Computed values

LDA run on intermetallic MgMnSn4 (No. 69) finished: density of states within about 0.4 eV of the Fermi level = 0.526 states/eV per atom, largest spin moment on one atom = 2.714 μB
HSE06 run on Pb6SSe3Te2 (Pmm2), Au substituting for Pb (site 1 of 6), 1 in 24 finished: calculated widest gap near the Fermi level = 0.640 eV, calculated gap between filled and empty levels = 0.000 eV
PET-OMat-S (machine-learned potential) run on Mn2FePtNi4Pd4 (P1) finished: transverse speed of sound in a polycrystal = 2.678 km/s, elastic Debye temperature = 374.5 K
rev-vdW-DF2 run on Si5C2Sn3 (Cm) finished: density of states within about 0.4 eV of the Fermi level = 0.236 states/eV per atom
rMS-RPBEl run on strontium magnesium iridium oxide SrMgIrO6 (No. 149), (11-20) face, 10.4 Å film finished: electron affinity = 4.82 eV
r2SCAN run on scheelite SrWO4 (I41/a), Lu substituting for Sr, 10% Lu (remark: doubtful: differences from other cells or methods may come from unequal k-meshes, smearings or other settings) finished: largest spin moment on one atom = 0.086 μB
HISS run on intermetallic YGa4Al (No. 51), V(Ga)^{0} (next to 4 Al, 6 Ga and 2 Y), 48-atom cell finished: density of states within about 0.4 eV of the Fermi level = 0.299 states/eV per atom
vdW-DF2 run on intermetallic Mo3WPt4 (No. 42) finished: formation energy = -0.24 eV/atom